Calculated properties

We ran r2SCAN+U on FeCa2AsO6 [P4mm, No. 99] and found that its nearest neighbours (As–O) is 1.71 Å, its nearest neighbours (Fe–O) is 1.84 Å and its nearest neighbours (Ca–O) is 2.38 Å.
When Ta3CrCa3N8 [R-3m, No. 166] is calculated with r²SCAN, the nearest neighbours (Ta–N) is 2.09 Å, the nearest neighbours (Cr–N) is 2.12 Å and the nearest neighbours (Ca–N) is 2.40 Å.
When Fe9Nb2Zr [R-3m, No. 166] is calculated with r²SCAN, the states at the Fermi level is 0.65 per eV per atom.
We ran r²SCAN on Mg3Ag4Ga2 [C2/m] and found that its volume is 18.0 Å³ per atom.
We ran r²SCAN on SrMg4Au [Pmma] and found that its colour CIELAB (L*) is 88, its colour CIELAB (a*) is -2, its colour CIELAB (b*) is -1 and its colour CIELAB (C*) is 2.
We ran r²SCAN on Al2DySi2 [P-3m1, No. 164] and found that its reflectance (450 nm) is 47 %, its reflectance (550 nm) is 46 %, its reflectance (633 nm) is 45 % and its reflectance (650 nm) is 46 %.
We ran r²SCAN on SnInPd4Sr2 [P-3m1, No. 164] and found that its states at the Fermi level per eV per atom of its element (Sr 4d) is 0.34, its states at the Fermi level per eV per atom of its element (Pd 4d) is 0.23, its states at the Fermi level per eV per atom of its element (In 5s) is 0.061, its states at the Fermi level per eV per atom of its element (In 5p) is 0.65, its states at the Fermi level per eV per atom of its element (Sn 5s) is 0.032 and its states at the Fermi level per eV per atom of its element (Sn 5p) is 0.76.
We ran r2SCAN+rVV10 on Ho3CeRb3Se8 [R-3m, No. 166] and found that its volume is 31.7 Å³ per atom.
We ran r2SCAN+rVV10 on GaZn2NaBr6 [C2/c, No. 15] and found that its band centre from the valence band top (filled shells, Br 4p) is -2.64 eV.
When C13H17ClN2O [P-1, No. 2] is calculated with HSE06, the calculated band gap is 4.86 eV.
We ran r2SCAN+U on MgFeInO4 [Imma] and found that its field gradient Vzz (In) is -2.28 ×10²¹ V/m², its field gradient's asymmetry (In) is 0.33, its quadrupole coupling size (In) is 42.7 MHz and its highest NQR line (In) is 7.05 MHz.
When C15H8O4 [P-1, No. 2] is calculated with r2SCAN+rVV10, the energy above hull is 247 meV/atom, the cohesive energy is 5.62 eV/atom and the density is 1.62 g/cm³.
We ran r²SCAN on TlLiSeO4 [P63, No. 173] and found that its electron density of states mass is 2.0 m_e, its effective density of conduction states at 300 K is 7.1e+19 per cm³, its distance to the next conduction band is 0.75 eV, its hole mass is 4.7 m_e, its hole density of states mass is 7.7 m_e and its effective density of valence states at 300 K is 5.4e+20 per cm³.
We ran r²SCAN on Rh2NaGeAs [I4mm, No. 107] and found that its quadrupole coupling size (As) is 29.1 MHz and its highest NQR line (As) is 14.6 MHz.
We ran r2SCAN+rVV10 on Cd2Br3Cl [Pm] and found that its calculated band gap is 3.44 eV.
We ran HSE06 on MnAs2Se4 [C2/m, No. 12] and found that its calculated least direct gap is 1.37 eV.